DFT results

compound & symmetry & system & functional & remark & isotropic ¹⁷⁷Hf hyperfine coupling a [MHz] & axial ¹⁷⁷Hf hyperfine coupling b (A∥ = a + 2b) [MHz] \\
\hline
monoclinic HfO2 & P21/c & Al on Hf's site next to Al on Hf's site, charge -1, spin 1/2, about C1 symmetry, nucleus: Hf with 7 O at 2.03 to 2.32 Å, 4.81 Å from the atom with the most spin & DD-PBE0 on HSE06 geometries & this charge is never the stable one; the isotropic part lacks core polarization & 1.47 & 0.27 \\